[r2SCAN+D3(BJ)] Te in P41: lowest optical phonon at the zone centre (negative if imaginary) = 38.31 cm⁻¹